Within PBE, a sheet of HfZrSeS3O2 (remark: doubtful) is found to have an electron affinity (EA) of 4.0 eV.
Within r2SCAN+D3(BJ), a sheet of hexagonal GaTe (space group P63/mmc) (3 layers) is found to have an electron affinity (EA) of 4.1 eV.